TiZr6Bi in P-3; DFT-HSE06 (remark: doubtful: it includes the strain energy of another functional's geometry); energy relative to the ordered Pm-3 structure 3.194 meV per atom
RbRaF6 in P3; HISS (remark: doubtful: it includes the strain energy of another functional's geometry); energy relative to the ordered Pm-3 structure -241.3 meV per atom